elementary step (CH3)3CNH2* → CH3C(CH2)(CH3)NH2* + H* on PF3-covered Mo(110) with 3.6 preadsorbed PF3 per nm², 1.12 nm² cell by rev-vdW-DF2 (remark: this method missed its lab check on clean surfaces' barriers) => ETS − EIS, with the adsorbed reactant as initial state 0.60 eV, transition-state energy relative to that on the clean surface, both referenced to the gas phase -0.42 eV
breakup of surface-bound SiFI into surface-bound SiF and I fragments on (021)-oriented, Si-terminated C49 TiSi2 (crystal axes chosen so that a < c < b) by r²SCAN+rVV10//rev-vdW-DF2 (remark: the same calculation in rev-vdW-DF2 missed its lab check; the saddle has no imaginary mode on a rigid slab; the surface itself rearranges; the barrier may be too low, as DFT didn't follow the whole path) => ETS − EIS, with the adsorbed reactant as initial state 0.14 eV
the reaction Ti(C2H5)(CH3)Cl2* → Ti(CH3)Cl2* + C2H5* on Al-terminated γ-TiAl(110) by rev-vdW-DF2 (remark: this method missed its lab check) => ETS − EIS, with the adsorbed reactant as initial state 0.69 eV
surface reaction CH4(a) → CH3(a) + H(a) on Rh(111) at a pre-existing CH3 coverage of 7.9 nm⁻², 1.01 nm² cell by RPBE//rev-vdW-DF2 (remark: the barrier may be too high, as the path starts above the reactants' lowest state; the layer rearranges into a higher form than its reference, and a lower one may exist; the search may have missed a lower arrangement of the layer) => ETS − EIS, with the adsorbed reactant as initial state 2.21 eV, ETS relative to the gas-phase reactant 2.25 eV, transition-state energy relative to that on the clean surface, both referenced to the gas phase 1.22 eV
elementary step CH3* + * → CH2* + H* on Ru(0001) by r²SCAN+rVV10//rev-vdW-DF2 (remark: the same calculation in rev-vdW-DF2 missed its lab check) => ETS − EIS, with the adsorbed reactant as initial state 0.43 eV
CH2CNCH_ads → CH2CNC_ads + H_ads on aluminum-terminated RuAl(100) by RPBE//rev-vdW-DF2 (remark: the program warned about an electronic state; the barrier may be far too high, as the path may not begin at the reactant's lowest pose) => ETS − EIS, with the adsorbed reactant as initial state 1.40 eV
decomposition of surface-bound B2 to 2 surface-bound boron atoms on the Ir(211) facet by optB88-vdW//rev-vdW-DF2 (remark: the same calculation in rev-vdW-DF2 missed its lab check; the saddle has no imaginary mode on a rigid slab; the barrier may be too low, as DFT didn't follow the whole path) => ETS − EIS, with the adsorbed reactant as initial state 0.30 eV
the reaction Ti(N(CH3)2)CpN* → TiCpN* + N(CH3)2* on N/Ti-terminated TiN(100) by RPBE//rev-vdW-DF2 => ETS − EIS, with the adsorbed reactant as initial state 1.59 eV
SiH3_ads → SiH2_ads + H_ads on silicon-terminated NiSi2(111) by optB88-vdW//rev-vdW-DF2 (remark: the same calculation in rev-vdW-DF2 missed its lab check) => ETS − EIS, with the adsorbed reactant as initial state 0.84 eV
P2(ads) → 2 P(ads) on mixed-terminated (Al/Rh) RhAl(110) by optB88-vdW//rev-vdW-DF2 (remark: the same calculation in rev-vdW-DF2 missed its lab check; an adsorbate's atoms are at most weakly bonded to each other) => ETS − EIS, with the adsorbed reactant as initial state 0.74 eV
surface reaction cyclo[CH(SiH2)CHCHCHCH](ads) → cyclo[CH(SiH)CHCHCHCH](ads) + H(ads) on NiSi(111) with mixed Ni/Si termination by RPBE//rev-vdW-DF2 (remark: the surface itself rearranges; a lower path, on which other bonds change too, may exist) => ETS − EIS, with the adsorbed reactant as initial state 0.51 eV
dissociation of adsorbed AlI3 into adsorbed AlI2 and I on the Al/Ir-terminated IrAl(110) surface by r²SCAN+rVV10//rev-vdW-DF2 (remark: the same calculation in rev-vdW-DF2 missed its lab check; it probably has a faster way to split) => ETS − EIS, with the adsorbed reactant as initial state 0.01 eV, ETS relative to the gas-phase reactant -3.59 eV